Computed values

(110) surface of niobium carrying 0.8 F per nm² on the terrace, etch step *NbO + *F → NbOF(g) (the Nb is an adatom, and takes F from the terrace), surface unit cell of 1.23 nm² by r²SCAN+rVV10 => Nb-F separation at the saddle point (bond formed in the reaction) 3.06 Å, lower-bound estimate of the imaginary harmonic frequency at the transition state 128 cm-1